At the r2SCAN + SOC level, electron transport in SrIn2P2 (R-3m) (remark: The undoped crystal's own electrons and holes change the coefficient by 10 μV/K or more up to 10¹⁸ per cm³ at 900 K, and the second set's often at heavier doping and lower temperature too. Those values hang on the gap, and on giving electrons and holes the same relaxation time. r2SCAN usually makes a gap too narrow. HSE06 gives these bands a gap of 0.95 eV) shows a thermoelectric power (TEP) at 600 K with doping of 1e+18 per cubic centimetre of -371 μV K⁻¹, a thermoelectric power (TEP) at 600 K with doping of 1e+19 per cubic centimetre of -226 μV K⁻¹, a thermoelectric power (TEP) at 600 K with doping of 1e+20 per cubic centimetre of -200 μV K⁻¹ and a thermoelectric power (TEP) at 600 K with doping of 1e+21 per cubic centimetre of -105 μV K⁻¹.

At the r2SCAN + SOC level, electron transport in CrB-type VB (remark: The undoped crystal's own electrons and holes change the coefficient by 10 μV/K or more up to 10²¹ per cm³ at 300 K, up to 10²¹ at 600 K and up to 10²¹ at 900 K, and the second set's often at heavier doping and lower temperature too. Those values hang on the overlap, and on giving electrons and holes the same relaxation time. r2SCAN can close a real gap. HSE06 gives these bands no gap) shows a thermoelectric power (TEP) at 600 K with doping of 1e+18 per cubic centimetre of -31 μV K⁻¹, a thermoelectric power (TEP) at 600 K with doping of 1e+19 per cubic centimetre of -31 μV K⁻¹, a thermoelectric power (TEP) at 600 K with doping of 1e+20 per cubic centimetre of -31 μV K⁻¹ and a thermoelectric power (TEP) at 600 K with doping of 1e+21 per cubic centimetre of -29 μV K⁻¹.